Computed values

According to r²SCAN+rVV10 with HSE06 band edges, SnO monolayer on a Td-MoTe2 electrode (remark: this method failed a lab check: a barrier's change between two contacts, against spectra) has an electron barrier of 2.424 eV and a hole barrier of 1.564 eV.
According to a dielectric-dependent hybrid + SOC, SrHf0.25Ti0.75O3/BaTiO3 on BaTiO3(001) has a hole barrier from the first layer into the second of -0.258 eV, a calculated first layer's gap of 3.686 eV and a calculated second layer's gap of 3.187 eV.
According to r²SCAN with hybrid band edges, a-Hf2Y2O7 deposited on AlGaAs2 (remark: a learned potential made the glass; this method failed its lab check) has an electron barrier of 1.375 eV and a hole barrier of 3.074 eV.
At the r²SCAN+rVV10 level, ZrO2 (001) (tetragonal zirconia type) covered by Ni (111) shows a spacing of 1.68 Å.
According to r²SCAN+rVV10 with HSE06 band edges, PtTe2 on GaS has an electron barrier from the lower sheet into the upper of -0.356 eV.
According to r²SCAN+rVV10, a LaYO3 (001) (Pnma)/GaSb (110) (F-43m) stack has a work of separation of 1.38 J/m², a shortest distance across of 1.92 Å and an interface dipole of -1.84 eV.
At the r²SCAN with HSE06 band edges level, the VZn3/AlSb (001) metal-semiconductor junction (remark: this method failed its lab check) shows an electron barrier of 1.23 eV and a hole barrier of 0.34 eV.
At the r²SCAN with hybrid band edges level, a-Y0.6Hf0.4O1.7 deposited on GaN (remark: a learned potential made the glass; this method failed a lab check: barrier for electrons) shows an electron barrier of 1.695 eV.
According to r²SCAN+rVV10, Fm-3m TiN(100) on F-43m ZnS(110) has a shortest distance across of 2.64 Å and an interface dipole of -1.19 eV.
At the DFT-r2SCAN level, largely disordered Zr3Cu on amorphous ZrO2 with 2 O/nm² between them (remark: a learned potential made the glass; this method failed its lab check) shows an effective work function of 3.573 eV.
According to r²SCAN+rVV10, a TiS2 (0001) (P-3m1)/BaCO3 (100) (Pnma) stack has a work of separation of 0.29 J/m², a shortest distance across of 2.89 Å and an interface dipole of 0.21 eV.
At the r²SCAN+rVV10 with HSE06 band edges level, Pm-3m RuAl(111) on I4/mcm TlInTe2(100) (remark: this method failed a lab check: a barrier's change between two metals on one substrate) shows an electron barrier of 0.50 eV and a hole barrier of 0.42 eV.
According to HSE06 + SOC, the interface of AlSb0.875As0.125 with InAs, (001) orientation, at the in-plane lattice constant of InAs has an electron barrier from the first layer into the second of -1.355 eV, a hole barrier from the first layer into the second of 0.158 eV, a calculated first layer's gap of 1.497 eV and a calculated second layer's gap of 0.300 eV.
According to r²SCAN with HSE06 band edges, the Bi/AlN (000-1) metal-semiconductor junction (remark: this method failed its lab check) has an electron barrier of 3.18 eV and a hole barrier of 2.43 eV.
According to r²SCAN with HSE06's opening, amorphous SiO2/largely crystalline HfO2 with an oxide layer of Ag (dose 10.9×10¹⁴ cations/cm²) (remark: a learned potential made the glass; this method failed its lab check) has a calculated slab gap of 2.249 eV.
At the r²SCAN+rVV10 level, BiOBr monolayer on a TiN (110) electrode (remark: the sheet didn't stay whole) shows a unrelaxed work of separation of 1.087 J/m², a spacing of 2.528 Å, a work function of the contact of 3.079 eV and a change of vacuum level on adding the sheet of 1.081 eV.
At the r²SCAN+rVV10 with HSE06 band edges level, the Ag2BaSnS4 (001) (I222)/NdBO3 (101) (Pnma) heterojunction (remark: 4f levels left out) shows a valence offset (film less substrate) of 2.76 eV and a conduction offset (film less substrate) of -2.34 eV.
According to r²SCAN+rVV10, HfS2 monolayer on a TaN (110) electrode has a unrelaxed work of separation of 1.692 J/m², a spacing of 2.197 Å, a work function of the contact of 4.321 eV and a change of vacuum level on adding the sheet of 0.680 eV.
At the DFT-r2SCAN level, the Hf2Si/Si (100) metal-semiconductor junction, with Au segregation shows an interface energy of 0.93 J/m².
According to r²SCAN+rVV10 with HSE06 band edges, the CuInSe2 (110) (I-42d)/AlAs (110) (F-43m) heterojunction has a valence offset (film less substrate) of 0.21 eV.
According to r²SCAN with hybrid band edges, a-La0.5Sc0.5O0.91N0.39 deposited on GaN (remark: a learned potential made the glass) has a hole barrier of -0.551 eV.
At the r²SCAN+rVV10 with HSE06 band edges level, the Sb2Se3 (100) (Pnma)/Sr2Nb2O7 (010) (Cmc2_1) heterojunction shows a valence offset (film less substrate) of 2.31 eV and a conduction offset (film less substrate) of -0.40 eV.
According to r²SCAN+rVV10, Cu(001) on MoB(112) (α-MoB structure) has a work of separation of 3.70 J/m², a work of adhesion (at most twice the metal's surface energy) of 3.70 J/m², a contact angle of 34 degrees and a spacing of 1.59 Å.
At the r²SCAN+rVV10 level, C-terminated ζ-Fe2N-structured W2C (110) covered by Cr (110) shows a work of separation of 3.73 J/m², a work of adhesion (at most twice the metal's surface energy) of 3.73 J/m² and a spacing of 1.50 Å.
At the r²SCAN+rVV10 level, a TaNi2 (110) (I4/mmm)/Si3N4 (0001) (P6_3/m) stack (remark: this method failed a lab check: work of separation) shows a work of separation of 4.13 J/m².
At the r²SCAN+rVV10 with HSE06 band edges level, ZnGa2O4 (100) (Fd-3m) covered by ScPt3 (100) (Pm-3m) (remark: this method failed a lab check: a barrier's change between two metals on one substrate) shows an electron barrier of 1.37 eV and a hole barrier of 3.05 eV.
At the r²SCAN+rVV10 level, an YOF (0001) (R-3m)/GaSe monolayer stack (remark: this method missed its lab check) shows a static permittivity of the film's bulk crystal along the normal of 11.3 and an electronic permittivity of the film's bulk crystal along the normal of 3.11.
At the r²SCAN+rVV10 level, a TaRu (101) (P4/mmm)/KMgF3 (100) (Pm-3m) stack (remark: this method failed a lab check: work of separation) shows a work of separation of 0.92 J/m².
According to r²SCAN+rVV10 with HSE06 band edges, the SiC (110) (F-43m)/GaN (110) (F-43m) heterojunction (remark: this method missed its lab check) has a conduction offset (film less substrate) of -0.15 eV. In experiments on the interface of SiC with GaN, the conduction band offset is 0.62 eV (in size, on 6H-SiC, type-II).
At the r²SCAN+rVV10 level, a SnO2 (100) (P4_2/mnm)/CuBr (110) (F-43m) stack shows a work of separation of 0.48 J/m², a shortest distance across of 1.93 Å and an interface dipole of 1.03 eV.
According to DFT-r2SCAN, amorphous SiO2/largely crystalline HfO2 with an oxide layer of 75% P and 25% Po (remark: a learned potential made the glass) has an added thickness of 3.725 Å and an energy per cation from its crystalline oxide of -0.632 eV.
At the r²SCAN+rVV10 with HSE06 band edges level, MoSTe on ZrS2 (remark: unreliable, as it has next to no gap; this method failed a lab check: barrier for holes) shows a hole barrier from the lower sheet into the upper of -1.743 eV.